DFT results

Mo3Si in Pm-3n, dissolved Hf, rich limits set by the pure elements or spontaneous vacancies, ignoring other compounds
functional: RPBE on r²SCAN geometries
remark: the same calculation in r2SCAN missed its lab check
equilibrium activation energy Q for diffusion via Mo vacancies in the Mo-rich limit, measured from its lowest-energy site: 4.89 eV
activation energy for Mo-vacancy-mediated diffusion at equilibrium under Si-rich conditions, referenced to the most stable site: 4.48 eV